At the PBE+D3(BJ) level, ordered Hf$_{0.5}$Zr$_{0.5}$Se$_2$ (P$\bar{3}$m1) shows a density of 6.679 g/cm³, a mean distance to the nearest neighbour of 2.676 Å, a lattice constant a of 3.725 Å, a lattice constant c of 12.12 Å and a mean distance from the Zr site to its 6 nearest neighbours of 2.683 Å.

According to DFT-LDA, RbNaPb$_2$I$_6$ (P4/mmm) has a density of 4.594 g/cm³, a mean distance to the nearest neighbour of 3.322 Å, a lattice constant a of 6.145 Å, a lattice constant c of 12.29 Å and a mean distance from the I site to its 2 nearest neighbours of 3.073 Å.

At the r²SCAN level, Au2V3S6Te (P-62m) shows a density of 6.886 g/cm³, a mean distance to the nearest neighbour of 2.375 Å, a lattice constant a of 5.551 Å, a lattice constant c of 7.833 Å and a mean distance from the Au site to its 2 nearest neighbours of 2.443 Å.

At the GGA-PBEsol level, Ru$_2$PtNi (P4/mmm) shows a density of 14.44 g/cm³, a mean distance to the nearest neighbour of 2.621 Å, a lattice constant a of 3.706 Å, a lattice constant c of 3.818 Å and a mean distance from the Ru site to its 12 nearest neighbours of 2.647 Å.

At the GGA-PBE level, Ti2CN (R-3m) shows a density of 5.108 g/cm³, a mean distance to the nearest neighbour of 2.144 Å, a lattice constant a of 3.033 Å, a lattice constant c of 14.91 Å and a mean distance from the Ti site to its 6 nearest neighbours of 2.147 Å.

According to GGA-PBEsol, HfGe3O8 (Cm) has a density of 6.118 g/cm³, a lattice constant b of 3.764 Å, a lattice constant c of 6.477 Å, a β of the conventional cell of 106.2 ° and a mean distance from the Ge site to its first shell of neighbours of 1.906 Å.

At the PBE+D3(BJ) level, WSTe (P$\bar{3}$m1) (P-3m1 order with 15% unlike pairs) shows a density of 9.244 g/cm³, a mean distance to the nearest neighbour of 2.572 Å, a lattice constant a of 3.313 Å and a lattice constant c of 25.97 Å.

At the GGA-PBEsol level, Zr2MoN3 (Immm) shows a density of 7.956 g/cm³, a mean distance to the nearest neighbour of 2.216 Å, a lattice constant a of 3.148 Å, a lattice constant b of 4.480 Å, a lattice constant c of 9.484 Å and a mean distance from the Mo site to its 6 nearest neighbours of 2.239 Å.

According to rev-vdW-DF2, GeSc$_2$Sb$_2$Te$_7$ (P$\bar{3}$m1) has a density of 5.888 g/cm³, a mean distance to the nearest neighbour of 2.949 Å, a lattice constant a of 4.200 Å, a lattice constant c of 23.98 Å and a mean distance from the Sc site to its 6 nearest neighbours of 2.957 Å.

In the lab, Al (Fm-3m) shows a density of 2.7 g/cm³ (cast) and a = 4.05 Å (fcc, 298 K, X-ray diffraction). According to GGA-PBE, alpha-Al has a density of 2.733 g/cm³, a mean distance to the nearest neighbour of 2.851 Å, a lattice constant a of 4.033 Å and a mean distance from the Al site to its 12 nearest neighbours of 2.851 Å.

At the GGA-PBE level, InGa$_2$P$_3$ (Cm) shows a density of 4.240 g/cm³, a mean distance to the nearest neighbour of 2.413 Å, a lattice constant a of 14.87 Å, a lattice constant b of 3.985 Å, a lattice constant c of 9.539 Å and a β of the conventional cell of 105.8 °.

Measurements on LaAuIn (P-62m) find a = 7.727, c = 4.315 Å (Fe2P type, X-ray powder diffraction). According to GGA-PBE, LaAuIn (P$\bar{6}$2m) has a density of 9.652 g/cm³, a mean distance to the nearest neighbour of 3.036 Å, a lattice constant a of 7.897 Å, a lattice constant c of 4.307 Å and a mean distance from the La site to its 11 nearest neighbours of 3.386 Å.

At the rev-vdW-DF2 level, CaRuN$_2$ (R3m) shows a density of 4.895 g/cm³, a mean distance to the nearest neighbour of 1.973 Å, a lattice constant a of 3.347 Å, a lattice constant c of 17.75 Å and a mean distance from the Ca site to its 3 nearest neighbours of 2.203 Å.

At the GGA-PBE level, AgGaO2 (I-42d) shows a density of 6.163 g/cm³, a mean distance to the nearest neighbour of 2.006 Å, a lattice constant a of 5.149 Å, a lattice constant c of 8.521 Å and a mean distance from the O site to its 4 nearest neighbours of 2.138 Å.

At the PBE+D3(BJ) level, Mo$_3$NbSe$_8$ (Pmm2) shows a density of 7.031 g/cm³, a mean distance to the nearest neighbour of 2.536 Å, a lattice constant a of 3.315 Å, a lattice constant b of 12.56 Å, a lattice constant c of 5.745 Å and a mean distance from the Nb site to its 6 nearest neighbours of 2.564 Å.

According to GGA-PBE, TiMo$_2$B$_6$ (R$\bar{3}$m) has a density of 6.457 g/cm³, a mean distance to the nearest neighbour of 1.948 Å, a lattice constant a of 5.268 Å, a lattice constant c of 9.778 Å and a mean distance from the Mo site to its 12 nearest neighbours of 2.395 Å.

According to r²SCAN, Sr$_3$HfSn$_2$S$_9$ (Cmmm) has a density of 4.320 g/cm³, a mean distance to the nearest neighbour of 2.631 Å, a lattice constant a of 7.006 Å, a lattice constant b of 21.48 Å, a lattice constant c of 4.942 Å and a mean distance from the Sr site to its first shell of neighbours of 3.414 Å.

At the r²SCAN level, LiCuGa$_2$Se$_4$ (I$\bar{4}$) shows a density of 4.863 g/cm³, a mean distance to the nearest neighbour of 2.432 Å, a lattice constant a of 5.699 Å, a lattice constant c of 11.06 Å and a mean distance from the Li site to its 4 nearest neighbours of 2.498 Å.

At the GGA-PBEsol level, Cd$_3$Ag$_5$ (Pm) shows a density of 10.23 g/cm³, a mean distance to the nearest neighbour of 2.864 Å, a lattice constant a of 6.855 Å, a lattice constant b of 2.985 Å, a lattice constant c of 6.961 Å and a β of the conventional cell of 92.14 °.

According to r2SCAN+D3(BJ), CuSnO$_2$ (P4/nmm) has a density of 6.315 g/cm³, a mean distance to the nearest neighbour of 2.006 Å, a lattice constant a of 3.796 Å, a lattice constant c of 7.819 Å and a mean distance from the Cu site to its 4 nearest neighbours of 1.937 Å.

At the rev-vdW-DF2 level, FeSbTe$_4$ (P2/m) shows a density of 7.140 g/cm³, a mean distance to the nearest neighbour of 2.651 Å, a lattice constant a of 5.535 Å, a lattice constant b of 3.927 Å, a lattice constant c of 7.382 Å and a β of the conventional cell of 94.36 °.

At the rev-vdW-DF2 level, ZrPdS4 (P2/m) shows a density of 4.489 g/cm³, a mean distance to the nearest neighbour of 2.461 Å, a lattice constant a of 5.641 Å, a lattice constant b of 3.620 Å, a lattice constant c of 5.908 Å and a β of the conventional cell of 92.31 °.

Measurements on ZnS (phase not stated) find a density of 4.087 g/cm³ (298 K). At the PBE+D3(BJ) level, rock-salt ZnS (Fm-3m) shows a density of 5.069 g/cm³, a mean distance to the nearest neighbour of 2.518 Å, a lattice constant a of 5.035 Å and a shortest distance from Zn to another atom of 2.518 Å.

At the PBE+D3(BJ) level, GaCl (R$\bar{3}$m) shows a density of 3.505 g/cm³, a mean distance to the nearest neighbour of 2.638 Å, a lattice constant a of 3.903 Å, a lattice constant c of 22.66 Å and a mean distance from the Ga site to its 3 nearest neighbours of 2.638 Å.